When H_i point defect near the interface of a-Al$_2$O$_3$ on a-In$_3$GaZn$_2$O$_8$ (0.5 Å into the amorphous In3GaZn2O8 from interface 1, bonded to 1 O at charge +1, bonded to 1 Ga + 1 Zn at charge -1) is calculated with TASK (remark: one site in one model; one charge is only metastable; the same calculation in HSE06 missed its lab check), the defect level (+1/0) above E$_V$ of a-In$_3$GaZn$_2$O$_8$ is 5.02 eV and the defect level (+1/-1) above E$_V$ of a-In$_3$GaZn$_2$O$_8$ is 3.04 eV.
We ran HISS on oxygen vacancy near the a-HfO$_2$/a-In$_3$GaZn$_2$O$_8$ interface (0.8 Å into the amorphous HfO2 from interface 1) (remark: one site in one model; one charge is only metastable; the defect moves or rebonds away from this site; a lower structure may be missing; the same calculation in HSE06 missed its lab check) and found that its defect level (+2/0) above E$_V$ of a-In$_3$GaZn$_2$O$_8$ is 4.49 eV.